| Formula | Symmetry | Theory | Result |
|---|---|---|---|
| Lu5Si3 | P63/mcm | r2SCAN meta-GGA | R(450 nm) 50 %; R(550 nm) 49 %; R(633 nm) 52 %; R(650 nm) 52 % |
| Ta5GaGe2 | I4/mcm | r2SCAN meta-GGA | unscreened plasma energy of the conduction electrons 2.51 eV; lowest principal unscreened plasma frequency 2.46 eV; ħω of the lowest plasmon 20.39 eV; solar absorptance α<sub>s</sub> (opaque) 45 %; T<sub>vis</sub> of a 10 nm film 24 %; spectral width of the hyperbolic regime 0.00 eV |
| LaAcPa<sub>2</sub>O<sub>8</sub> | I-4m2 | r2SCAN meta-GGA | per-atom electron population of the occupied O(2p) states 4.7; O 2p-band center vs. VBM (occupied states) -1.84 eV |
| FeCo<sub>2</sub>Ge<sub>4</sub> | C2/m | r2SCAN meta-GGA | elastic constant C<sub>46</sub> 2.2 GPa |
| Cs<sub>3</sub>Rb<sub>4</sub>Au<sub>5</sub>O<sub>2</sub> | Immm | r2SCAN meta-GGA | O quadrupolar coupling constant C<sub>Q</sub> (absolute value) 6.61 MHz; highest pure quadrupole resonance frequency of oxygen 1.97 MHz |
| BaSrPt8B2 | P6/mmm | r2SCAN meta-GGA | average net Bader charge per Ba atom 1.30 e; average net Bader charge per Sr atom 1.48 e; average net Bader charge per Pt atom -0.42 e; average net Bader charge per B atom 0.30 e |
| Hf<sub>2</sub>Zr<sub>3</sub>Si<sub>4</sub> | P2<sub>1</sub>/c | r2SCAN meta-GGA | D(E<sub>F</sub>) 0.48 per eV per atom |
| Ag2SnTe3 | Cc | r²SCAN+rVV10 | cell volume per atom 32.8 Å3/atom |
| Li<sub>3</sub>MnV(PO<sub>4</sub>)<sub>3</sub> | P-1 | r²SCAN+U | calculated band gap 0.89 eV |
| BaAg<sub>3</sub>Au<sub>2</sub> | P6/mmm | r2SCAN meta-GGA | barium electric field gradient (V<sub>zz</sub>) 12.3 ×10²¹ V/m²; Ba-site field-gradient asymmetry parameter 0.00; Ba quadrupolar coupling constant C<sub>Q</sub> (absolute value) 70.2 MHz; highest pure quadrupole resonance frequency of barium 35.1 MHz; silver electric field gradient (V<sub>zz</sub>) 12.0 ×10²¹ V/m²; Ag-site field-gradient asymmetry parameter 0.35 |
| Y6Ru2Ag | Immm | r2SCAN meta-GGA | ε<sub>1</sub> at 633 nm -1.2; imaginary part of the relative permittivity at 633 nm 21 |
| La3SnSb2 | Immm | r²SCAN+rVV10 | bulk resistivity times mean free path along the axis where the product is largest 39.3 ×10⁻¹⁶ Ω m² |